- gas-phase dissociation ZrPhCl3⁻ → ZrPhCl2⁻ + Cl: ωB97M-V//ωB97X-D3(BJ) (remark: not checked against measurements; a ground state's spin is unsure) reaction energy for dissociation at 0 K 5.27 eV
- Hf(OMe)4 adsorbed on bare α-MoO3(010), coverage 0.77 per nm², intact: r²SCAN+rVV10 (remark: not checked against measurements; counts from the monomer, though the vapour can be largely dimers) energy of adsorption, negative when adsorption is favorable -0.58 eV
- H interstitial near the SiO₂/4H-SiC(1-100) interface, 0.9 Å into the amorphous SiO2 from interface 1, bonded to 1 O at charge +1, bonded to 1 O at charge -1: r2SCAN meta-GGA (remark: one site in one model; shallow levels aren't counted; the H stays a proton, with its electrons on the stack's own atoms) stable charge state at the VBM of 4H-SiC 1 e, q at E_F = E_CBM (4H-SiC) -1 e
- OH/H-terminated Ge(100)-(2×1) (one of each per dimer, all OH on the same side of the dimer row), band of the N-C stretch of CH3 bonded to N (mixed with the skeletal bend at Hf bonded to three N and O; N-C stretch of CH2 bonded to C and N; the higher in wavenumber of 2 such; 3 modes per cell) at the reacting site after the step O-H* + Hf(NEtMe)4 → O-Hf(NEtMe)3* + HNEtMe, 1.3 nm² cell: r²SCAN+rVV10 (remark: the product may have lower forms) lowest harmonic normal-mode frequency within the band 1138 cm^-1, max. harmonic freq. in the band 1173 cm^-1, harmonic vibrational frequency for an electric field normal to the surface 1156 cm^-1, harmonic wavenumber for an electric field parallel to the surface 1148 cm^-1
- bixbyite In₂O₃ (Ia-3, cubic), S_O, neutral: r2SCAN meta-GGA 4th shortest S–In interatomic distance 2.50 angstrom, S–In stretching force constant for the 4th nearest In atom 5.9 eV/Å²
- ZnInGaO₄ (R3m, rhombohedral), Sb_Ga, ordered model, neutral: GGA-PBEsol (remark: its small supercell probably lowers the symmetry) d(Sb–O) for the 2 closest O atoms 2.07 angstrom, Sb–O bond-stretching stiffness for each of the 2 O atoms closest to Sb 9.1 eV/Å², separation between antimony and its 3rd closest neighbouring oxygen atom 2.09 angstrom, Sb–O stretching force constant for the 3rd nearest O atom 8.4 eV/Å², 4th shortest Sb–O interatomic distance 2.11 angstrom, Sb–O stretching force constant for the 4th nearest O atom 4.9 eV/Å²
- a single Mo adatom on fcc Co(100): transition-state theory on r²SCAN+rVV10 with RPBE's prefactor (remark: this method missed its lab check on barriers) surface-diffusion hop rate per path, lowest-barrier direction, 25 °C 3.4e+06 s⁻¹, surface-diffusion hop rate per path, lowest-barrier direction, 100 °C 5e+07 s⁻¹, surface-diffusion hop rate per path, lowest-barrier direction, 250 °C 1.1e+09 s⁻¹, surface-diffusion hop rate per path, lowest-barrier direction, 400 °C 5.7e+09 s⁻¹
- Ir (Fm-3m, cubic), unsupported (111) film with a thickness of 1.78 nm, made, 8 atomic layers: r2SCAN meta-GGA (remark: not checked against measurements) excess energy with respect to bulk at 0 K 0.250 eV atom⁻¹, excess energy normalized by the nominal surface area at 0 K 2.50 J m-2
- amorphous multicomponent oxide with In, Ga and Zn cations in a mole ratio of 1:2:1, In atom (bonded to 6 O; 3.98 Å from the defect) at an O vacancy (charge +2; the missing O was bonded to 2 In and 1 Ga; nearest metals Ga at 2.0 Å, In at 2.0 Å, In at 2.9 Å, In at 3.4 Å and Ga at 3.5 Å): r2SCAN meta-GGA (remark: such values missed their lab check, which had only other elements; a learned potential made the glass; includes a lasting rearrangement of the glass) ¹¹⁵In quadrupolar coupling constant C_Q -175 MHz, EFG asymmetry parameter η 0.81
- amorphous Al2O3 with 7.2 OH per nm², reaction OH* + Hthd → thd* + H2O (Hthd = 2,2,6,6-tetramethyl-3,5-heptanedione (enol)), 2.22 nm² cell, gas at 10 Pa: transition-state theory on ωB97M-V//r²SCAN+rVV10 (remark: r2SCAN+rVV10 missed its lab check on sticking probabilities; one patch of a glass that a learned potential made; the slab has a lower form) log10 of the net rate per site in s⁻¹ at 150 °C, for this reaction in the absence of competing ones 4.2, log10 of the net rate per site in s⁻¹ at 250 °C, for this reaction in the absence of competing ones 4.2, log10 of the net rate per site in s⁻¹ at 350 °C, for this reaction in the absence of competing ones 4.0, log10 of the net rate per site in s⁻¹ at 450 °C, for this reaction in the absence of competing ones 3.5
- Cu (Fm-3m, cubic), substitutional Pt on the Cu site at the (111) intrinsic stacking fault: r2SCAN meta-GGA (remark: not checked against measurements) segregation energy at the site closest to the fault plane (negative = bound) 0.006 eV, E_seg at the most stable site near the fault, negative for binding -0.007 eV
- cubic diamond (C), vanadium hopping between interstitial positions, path: the lowest for long-range travel, charge 0: r2SCAN meta-GGA (remark: a rival form or path lies close; this method missed its lab check) migration volume ΔV_m = ∂E_m/∂P 0.5 Å³, biaxial strain sensitivity of the activation energy for migration, (001) plane, tension positive -26 meV/%, (∂E_m/∂ε)_min over orientations, uniaxial stress along [110], tension positive -238 meV/%, maximum strain derivative of the migration barrier over orientations, uniaxial stress along [110] (tensile strain positive) 212 meV/%
- wurtzite Al0.67Sc0.33N with B on 8.33% of the cation sites, (0001) film at -3% biaxial strain, one quasi-random Al28Sc16B4N48 cell: r²SCAN+rVV10 (remark: not checked against measurements) static dielectric constant perpendicular to c at fixed strain 10.13, c-axis static dielectric constant, strain-clamped 13.64
- amorphous In-Ga oxide (In:Ga = 3:1), O atom (bonded to 4 In; 3.38 Å from the defect) at an O vacancy holding two H (charge +2; as one H on metal and a hydroxyl; the missing O was bonded to 2 In and 2 Ga; nearest metals Ga at 2.0 Å, In at 2.2 Å, Ga at 2.2 Å, In at 2.7 Å and Ga at 3.4 Å): HSE06 on r²SCAN geometries (remark: such values missed their lab check; a learned potential made the glass) ¹⁷O quadrupolar coupling constant C_Q -1.83 MHz
- chlorinated rutile TiO2(110), with 2.6 terminal Cl and 2.6 bridging Cl per nm², etch step *TiCl2 + *O + HF(g) + H2O(g) → *TiCl2-F + *O-H + H2O(g) (HF splitting its H-F bond over TiCl2 and O, with H2O as the proton's relay), at a site where one Ti atom starts bonded to O at 1.83, O at 1.84, O at 1.96, O at 2.01, Cl at 2.47, Cl at 2.50 Å, 1.15 nm² cell: ωB97M-V//r²SCAN+rVV10 (remark: not checked against measurements; a barrierless path may exist; a higher saddle may lie on the way; includes the strain of a crowded layer; sensitive to the slab's thickness; the barrier may be largely the molecule's release from another site; the saddle covers only a later part of the step) activation energy from the adsorbed state 1.16 eV, E_TS relative to the separated reactants -1.05 eV
- the second intermediate in the aqueous cleavage of the Si-O bond of SiF2-O in the ring SiF2O(SiH2O)4 (a cluster model of SiO2) by H3PO4, 3 further explicit waters, etchant at 1 mol/L, associative path; at this point: adduct: B3LYP-D4/C-PCM distance between the central Si and the leaving O 1.909 angstrom